We ran DFT (r2SCAN) on an O atom (bonded to 2 In and 2 Zn; 3.16 Å from the defect) at an O vacancy holding one H (charge +1; as H on metal; the missing O was bonded to 3 In and 1 Zn; nearest metals In at 2.0 Å, Zn at 2.3 Å, In at 2.4 Å, In at 2.5 Å and Zn at 2.8 Å) in amorphous mixed oxide of indium, gallium and zinc in the atomic proportions 2:1:3 (remark: not checked against measurements; a learned potential made the glass; without the cell's charged background, about 0.2 eV higher per unit of positive charge; with the core hole its sign may differ) and found that its initial-state O 1s binding-energy shift (relative to its element's mean in the defect-free film) is 0.24 eV and its initial-state O 1s binding-energy shift (relative to the same atom without the defect) is -0.05 eV.
We ran DFT-PBEsol on the band of the N-H stretch of hydrogen-bonded NH bonded to three Al (one mode per cell) at the reacting site before the step N-H* + N-Hf(NH2)3* → (N)2Hf(NH2)2* + NH3 (earlier: HfCl4 binds at N-H and loses Cl as HCl, then NH3 replaces the grafted group's Cl with NH2, releasing HCl (three times)) on AlN(101̄0) with 1 ML NH₂ atop surface Al and 1 ML H atop surface N (one per site) (simulation cell of 0.9 nm²) (remark: another conformer than in r2SCAN+rVV10) and found that its harmonic wavenumber is 2942 cm-1.
When the reaction Al-O-H* + InMe3 → Al-O-InMe2* + CH4 (next cycle's ligand exchange; following O-H* + AlMe3 → O-AlMe2* + CH4 and then O-AlMe2* + H2O → O-AlMe(OH)* + CH4 and then O-AlMe(OH)* + H2O → O-Al(OH)2* + CH4; the grafted Al is bonded to one O and one OH of the surface) on α-cristobalite SiO₂(101) with a single-silanol surface concentration of 4.9 × 10¹⁴ cm⁻² (simulation cell of area 1.63 nm²) is calculated with transition-state theory on HSE06-D3(BJ)//r²SCAN+rVV10 (remark: r2SCAN+rVV10 missed its lab check on barriers; the reference surface relaxed to a lower form; the starting fragment isn't quite the equation's), the log10 of the rate constant of crossing the barrier in s⁻¹ (from the adsorbed state, 100 °C) is 8.0, the log10 of the rate constant of crossing the barrier in s⁻¹ (from the adsorbed state, 200 °C) is 9.0, the log10 of the rate constant of crossing the barrier in s⁻¹ (from the adsorbed state, 300 °C) is 9.7 and the log10 of the rate constant of crossing the barrier in s⁻¹ (from the adsorbed state, 400 °C) is 10.2.
When the reaction Ru(EtCp)(dmpd)* → Ru(CH3C(CH)CHC(CH2)CH3)(EtCp)* + H* on Ru(10-15) precovered with 1.2 dmpd per nm² (1.69 nm² cell, dmpd: 2,4-dimethylpentadienyl) is calculated with rev-vdW-DF2 (remark: this method missed its lab check on clean surfaces' barriers), the activation barrier from the adsorbed reactant is 0.21 eV, the energy of the transition state relative to the gas-phase reactant is -1.95 eV and the energy of the transition state less that on the clean surface, both relative to the gas is 1.85 eV.
When the reaction O-H* + O-La(OH)2* → (O)2La(OH)* + H2O (condensation; following O-H* + LaCp3 → O-La(C5H5)2* + CpH and then O-La(C5H5)2* + H2O → O-La(C5H5)(OH)* + CpH and then O-La(C5H5)(OH)* + H2O → O-La(OH)2* + CpH; the grafted La is bonded to one O and two OH of the surface) on hydroxylated α-Al₂O₃(0001), with 15.3 bridging OH per nm² (simulation cell of area 1.37 nm²) is calculated with r²SCAN+rVV10, the highest occupied level of the slab (before the step, relative to vacuum) is -5.43 eV, the lowest unoccupied level of the slab (before the step, relative to vacuum) is -0.85 eV and the change in the cell's outward dipole (at the transition state, from the surface before the step) is 0.00 e Å.
When the hydrolysis of the Si–O bond of Si(CH₃)(OH)₂-OSiH₃ (a low-k organosilicate cluster model) in aqueous solution (without additional explicit water molecules, etchant 1 mol L⁻¹, associative route) is calculated with ωB97M-V/C-PCM//B3LYP-D4 (remark: this method missed its lab check), the Gibbs energy barrier at 25 °C (largest rise from the reactants or any minimum reached first) is 152.3 kJ/mol and the log10 of the Eyring rate per bond in s⁻¹ (25 °C, in pure water) is -13.9.
We ran r²SCAN+rVV10 on NbN (100) surface, bare before adsorption, with 7.7 × 10¹⁴ H atoms/cm² adsorbed (cell area 0.78 nm²) (remark: a rebuilt layer, which a real surface needn't reach) and found that its mean Bader charge before the modification (lifted surface N bonded to 3 H of the added atoms) is -1.72 e and its mean Bader charge after the modification (lifted surface N bonded to 3 H of the added atoms) is -1.15 e.
We ran HSE06 on r²SCAN geometries on a Zn atom (bonded to 4 O; 2.54 Å from the defect) at interstitial H (charge +1; as a hydroxyl; nearest metals Zn at 2.4 Å, Zn at 2.5 Å, Zn at 2.5 Å, Zn at 2.6 Å and In at 2.7 Å) in amorphous indium-zinc oxide (1:5 In:Zn) (remark: such values missed their lab check; a learned potential made the glass) and found that its quadrupole coupling C_Q of ⁶⁷Zn is 15.2 MHz.
When interstitial O near the interface of monoclinic ZrO2(001) on amorphous SiO2 (2.4 Å into the monoclinic ZrO2 from interface 1, bonded to 1 O at charge +2, bonded to 1 Si + 1 Zr at charge -2) is calculated with HISS (remark: one site in one model; a metastable level in HSE06; includes a wider rearrangement of the stack; the defect moves or rebonds away from this site; not converged with the cell's size; its depth differs with its charge; the same calculation in HSE06 missed its lab check), the transition level above valence band of monoclinic ZrO2 (+2/+1) is 3.77 eV.
We ran DFT (r2SCAN) on a nearest-neighbor Be_Ga–S_As pair in CuAu-I ordered In₀.₅Ga₀.₅As in P4̄m2, No. 115 (ordered model with indium and gallium on alternate (001) planes (actual alloy mostly disordered), defect charge 0) and found that its Bader charge of Ga (mean over 2 atoms 4.3 Å from the defect's centre) is 0.68 e and its Bader charge of As (mean over 2 atoms 5.4 Å from the defect's centre) is -0.69 e.
When B diffusion along the Σ7 (321)[-111] symmetric tilt grain boundary in bcc W is calculated with DFT-PBEsol (remark: the same calculation in r2SCAN missed its lab check), the migration barrier of the interstitial B (along [-111]) is 0.88 eV and the migration barrier of the interstitial B (along [1-45]) is 4.37 eV.
When the reaction CH2CHCH2O* → CH2CHCH2* + O* on Ni(111) is calculated with rev-vdW-DF2, the C-O distance in the transition state (breaking bond) is 1.95 Å, the magnitude of the transition state's imaginary frequency (rigid slab) is 407 cm-1, the net Bader charge on the adsorbate in the transition state is -0.88 e and the zero-point correction to the forward barrier is -0.08 eV.
When the surface reaction SiH₃Cl_ad → SiH₂Cl_ad + H_ad on Si-terminated WSi₂(112) (tetragonal phase) in the presence of 8.0 coadsorbed Cl per nm² (A = 1.24 nm²) is calculated with harmonic transition-state theory on RPBE//rev-vdW-DF2 (remark: the surface itself rearranges; the layer has a lower arrangement that the search missed; the layer rearranges into a higher form than its reference, and a lower one may exist; may include a further rebuilding of the surface; the reactant is unbound in this method, so this means little), the log10 of the forward rate constant in s⁻¹ (200 °C) is -7.3, the log10 of the forward rate constant in s⁻¹ (300 °C) is -4.0 and the log10 of the forward rate constant in s⁻¹ (400 °C) is -1.6.
When a Cl atom (in Cl2MoO; bonded to Mo, and to Rh of the surface) of reacted MoOCl4 (split into Cl2MoO (on Rh) and 2 × Cl (on Rh)) on adsorbate-free Rh (111) facet (at a coverage of 1.01/nm²) is calculated with PBEsol ΔSCF on r²SCAN+rVV10 geometries (remark: not checked against measurements; other products may be lower), the core-level Cl 2p3/2 binding-energy shift (relative to Cl bonded to Mo in gaseous MoOCl4, after adding the adsorbate-free surface's work function) is -1.74 eV.
We ran hybrid DFT (HSE06) on N vacancy close to the GaN(11̄00)/Si₃N₄ interface (1.6 Å into the GaN from interface 2, site bonded to 4 Ga) (remark: one site in one model; a metastable level; this method missed its lab check) and found that its vertical level above valence band of GaN (charge +2 to +1) is 1.71 eV, its relaxation energy after the vertical transition (charge +2 to +1) is 1.00 eV and its mass-weighted displacement ΔQ between the charge states (+2/+1) is 3.9 amu^½ Å.
We ran r²SCAN+rVV10 on a C atom (in C2H6Ga; bonded to 3 H and Ga; one of 2 alike) of the adsorbed product of the step GaMe3 → GaMe2* + Me* on adsorbate-free Al (111) facet (at a coverage of 0.91/nm²) (remark: the product may have lower forms) and found that its bond length C-H is 1.09 Å, its bond length C-Ga is 1.99 Å and its height above the adsorbate-free surface's top heavy atom is 3.3 Å.